Crystal & System & Theory & Remark & Electron collisional ionisation rate coefficient in a Maxwellian plasma with kT_e = 2 eV [m³/s] & Electron collisional ionisation rate coefficient in a Maxwellian plasma with kT_e = 3 eV [m³/s] & Electron collisional ionisation rate coefficient in a Maxwellian plasma with kT_e = 5 eV [m³/s] & Electron collisional ionisation rate coefficient in a Maxwellian plasma with kT_e = 10 eV [m³/s] \\
\hline
gaseous MoO2(acac)2 & name: bis(acetylacetonato)dioxomolybdenum & binary-encounter-Bethe (BEB) theory on Hartree-Fock orbitals with an ωB97M-V threshold & not checked against measurements; Hartree-Fock's electronic state may differ from DFT's & 5.1e-16 & 4.3e-15 & 3.1e-14 & 1.8e-13 \\